DFT results

Crystal	Symmetry	Theory	Mass density [g/cc]	E$_{hull}$ (compound itself excluded from the hull) [meV atom⁻¹]
As$_{5}$Te$_{7}$I	Cm	r2SCAN+D4	5.78	28